Computed values

At the PET-OMat-S (machine-learned potential) level, a Hg atom occupying a Ga lattice site (Hg$_\text{Ga}$) (9-fold site) in Ga4 Pt6 Sr1 (P$\bar{6}$m2) (site fraction 1/12) shows an energy of substitution of 2.69 eV.
According to LAK, a 2D slab of chromium disulfide (R3m) (4-layer) has a harmonic average of the effective mass of holes over crystal directions of 1.688 m_e.
According to r²SCAN+rVV10, a Sn atom occupying a Co lattice site (Sn$_\text{Co}$) in Ag1 Co1 F4 (Cmmm) (site fraction 1/4) (remark: not the ground state) has a net spin magnetisation per cell of 11 μB and a maximum spin magnetic moment on a single atom of 3.002 μB.
According to DFT-r2SCAN, Bi2 Ni1 Ti4 (I4/mcm) has an average volume per atom of 19.3 Å3/atom.
At the DFT-r2SCAN level, Fr4OCl2 (I4/mmm) shows an electron effective mass m* of 0.37 m_e.
At the PBEsol+SOC level, Fe3 Pd1 Pt2 (P4/mmm) shows an electronic DOS in a window of about ±0.2 eV centered on the Fermi energy of 0.664 states/eV per atom, a maximum spin magnetic moment on a single atom of 2.865 μB and a largest single-atom μ$_{orb}$ (magnitude) of 0.061 μB.
According to rVV10, the (1 1 0) facet of Co2 Nb1 Sb2 Sc1 (Pmn2$_{1}$) (11.3 Å thick) (remark: doubtful: the gap is so narrow that the bands may be crossed or inverted) has a computed minimum direct energy gap of 0.123 eV.
At the DFT-HSE06 level, a neutral vacant P site (Va$_\text{P}$) (4-fold site) in Al1 La2 Ni4 P3 (P$\bar{4}$m2) (30-atom supercell) shows an electronic DOS in a window of about ±0.4 eV centered on the Fermi energy of 0.447 states/eV per atom.
At the DFT-r2SCAN level, Al substituting for Zn (site 5 of 6) in Zn6STe5 (Pm) (1 in 12) shows an a-axis length of 7.349 Å, a cell parameter along the b axis of 4.303 Å, a lattice constant c of 10.38 Å, an average of the 4 shortest interatomic distances from the doping site of 2.651 Å and a change in average atomic volume of 1.520 %.
At the DFT-PBEsol level, a Sr atom occupying a Pr lattice site (Sr$_\text{Pr}$) in Ge2 Ni2 Pr1 (I4/mmm) (site fraction 1/5) (remark: doubtful) shows an energy of substitution of 0.90 eV.
At the DFT-PBEsol level, an Ag atom occupying a Pd lattice site (Ag$_\text{Pd}$) in Cu4 Pd1 Ta1 (F$\bar{4}$3m) (site fraction 1/4) shows an energy of substitution of 1.11 eV.
At the DFT-r2SCAN level, the (0001) surface of Mg2ScPd2 (P-3m1) (11.0 Å film) (remark: doubtful) shows an electronic DOS in a window of about ±0.2 eV centered on the Fermi energy of 0.559 states/eV per atom.